Simulation summary

- Fe5Co [P-62m]: WC (remark: doubtful: it includes the strain energy of another functional's geometry) mixing enthalpy (reference states: Co and Fe, both in space group P63/mmc) 20.72 meV per atom